Calculated properties

Compound & Symmetry & Theory & Bulk modulus [GPa] \\
\hline
monoclinic CaVSi2O6 & C2/c, monoclinic & r2SCAN+U & 117 \\
triclinic C28H24CoN4O10 & P-1, triclinic & r2SCAN+rVV10 & 21 \\
Sc5MgRh4 & P4/mmm & r2SCAN & 103 \\
hexagonal V5Ge3 (vanadium germanide) & P63/mcm, hexagonal & r2SCAN & 124 \\
monoclinic intermetallic Sr2Mg3Ir2 & C2/m, monoclinic & r2SCAN & 55 \\
tetragonal RbNdTe4 (rubidium neodymium telluride) & P4/nbm, tetragonal & r2SCAN+rVV10 & 30 \\
rhombohedral Y2AsSe & R-3m, rhombohedral & r2SCAN & 81 \\
trigonal intermetallic Zr2Ni3CuIn2 & P3m1, trigonal & r2SCAN & 143 \\
tetragonal intermetallic ScMnAu4 & P4/mmm, tetragonal & r2SCAN & 129 \\
La8Cu2Zn & C2/m & r2SCAN & 34 \\
triclinic Cu2FeSbO6 & P1, triclinic & r2SCAN+U & 178 \\
hexagonal Sc6IrP2 (scandium iridium phosphide) & P-62m, hexagonal & r2SCAN & 97 \\
Li8NbO6 & P-1 & r2SCAN & 105 \\
trigonal MgFeTeO6 & P312, trigonal & r2SCAN+U & 123 \\
hexagonal La3CuSnSe7 (lanthanum copper tin selenide) & P63, hexagonal & r2SCAN+rVV10 & 55 \\
TbAl2Ge2 & P-3m1 & r2SCAN & 79 \\